Computed values

- Al1 Ga1 La1 Pd1 [Amm2, no. 38], (1,1) superlattice: r2SCAN meta-GGA electronic DOS in a window of about ±0.4 eV centered on the Fermi energy 0.652 states/eV per atom
- C3 Hf4 S1 [Cmmm, no. 65]: DFT-LDA electronic DOS in a window of about ±0.4 eV centered on the Fermi energy 0.256 states/eV per atom
- Au1 C4 Cu1 Rb2 [P4/mmm, no. 123], (1,1) superlattice: r2SCAN meta-GGA conduction-band effective mass 0.44 mₑ
- Sc3TiNiPt [P4/mmm], 1 + 1 superlattice: AM05 net spin moment 0.0 μB/atom
- Ni3Si [Pm-3m]: LAK atomic volume 11 Å³ per atom
- MoWPt4 [Pmmn], 2 + 2 superlattice: PET-MAD-S 1.6 (machine-learned potential) atomic volume 15 Å³ per atom
- F8 K2 La1 Lu1 [P4/mmm, no. 123], (1,1) superlattice: r2SCAN meta-GGA formation energy -4.0 eV atom⁻¹
- C15 NbCr<sub>2</sub>: GGA-PBEsol optical reflectivity at a wavelength of 589 nm 66.24 %, n at 589 nm 4.860, n at 193 nm 0.895, extinction coefficient k at 193 nm 2.813